Computed values

With r2SCAN+rVV10, we obtain for Ca2O6Sr in #15 an E_f of -2.18 eV/atom.
Calculations on DyNiSi in #62 with DFT (r2SCAN) yield an E_f of -0.85 eV/atom.
Calculations on CaHfPd2 in #123 with DFT (r2SCAN) yield an E_f of -0.71 eV/atom.
Calculations on ReTeSe in P-1 with r2SCAN+rVV10 yield an E_f of -0.24 eV/atom.
Calculations on H2Na2O4Si in #5 with DFT (r2SCAN) yield an E_f of -2.01 eV/atom.
With r2SCAN+U, we obtain for Ba2CuFeO5 in Pmmm an E_f of -2.07 eV/atom.
With r2SCAN+U, we obtain for Cu2KMnO6 in #148 an E_f of -1.18 eV/atom.
Calculations on BiO4Y in #125 with r2SCAN+rVV10 yield an E_f of -2.28 eV/atom.
With DFT (PBE), we obtain for Ba3Mo4P6Ru2 in #139 an E_f of -0.77 eV/atom.
With DFT (r2SCAN), we obtain for Ca2RhSi2 in C2/m an E_f of -0.76 eV/atom.
With r2SCAN+rVV10, we obtain for Cd3LaP3 in #194 an E_f of -0.66 eV/atom.
With optB86b-vdW, we obtain for PbS2O6F2 in P-3 an E_f of -1.55 eV/atom.
With optB86b-vdW, we obtain for I2PtTeY3 in #160 an E_f of -1.33 eV/atom.
With r2SCAN+rVV10, we obtain for SrCaBe4As4 in P-3m1 an E_f of -0.75 eV/atom.
Calculations on ErOs3B2 in P6/mmm with DFT (r2SCAN) yield an E_f of -0.39 eV/atom.
Calculations on BaGeLa in #62 with DFT (r2SCAN) yield an E_f of -0.67 eV/atom.
Calculations on Ni3OsP2 in #115 with DFT (r2SCAN) yield an E_f of -0.45 eV/atom.
With DFT (r2SCAN), we obtain for C4Hf2Nb3 in #12 an E_f of -0.83 eV/atom.
With DFT (r2SCAN), we obtain for EuNbF6 in R-3m an E_f of -3.58 eV/atom.
With r2SCAN+rVV10, we obtain for InNi2Th2 in #127 an E_f of -0.53 eV/atom.
Calculations on LaSbZr in #139 with r2SCAN+rVV10 yield an E_f of -0.96 eV/atom.
With r2SCAN+rVV10, we obtain for LiBaSb in Pnma an E_f of -1.14 eV/atom.
With vdW-DF-cx, we obtain for PdS6Br2 in P21/c an E_f of -0.08 eV/atom.
Calculations on Ca2CdBr6 in P-31m with vdW-DF3-opt2 yield an E_f of -1.68 eV/atom.
Calculations on TmPd2In in Fm-3m with DFT (r2SCAN) yield an E_f of -0.91 eV/atom.
Calculations on CsPtGe2Sb in I4mm with r2SCAN+rVV10 yield an E_f of -0.29 eV/atom.
With DFT (r2SCAN), we obtain for AsS2Sc2Tl in #164 an E_f of -1.59 eV/atom.
With r2SCAN+rVV10, we obtain for NbRh3 in #221 an E_f of -0.58 eV/atom.
Calculations on ThP2 in Fm-3m with r2SCAN+rVV10 yield an E_f of -0.64 eV/atom.
With DFT (PBEsol), we obtain for O7Tl2U2 in #74 an E_f of -2.47 eV/atom.
Experimentally, LiBO2 (P21/c) has a formation enthalpy of -1032.2 kJ/mol, or -2.6745 eV/atom (298.15 K). With rev-vdW-DF2, we obtain for gamma-lithium metaborate an E_f of -2.52 eV/atom.
With DFT (r2SCAN), we obtain for CaGeSc in #139 an E_f of -0.73 eV/atom.